Simulation summary

r2SCAN+rVV10 run on trigonal KYGeCl6 [P-31c] finished: distance to the next valence band = 0.00 eV
r2SCAN+U run on monoclinic Ba3MgW2O9 [C2] finished: mean electron mass = 1.50 electron masses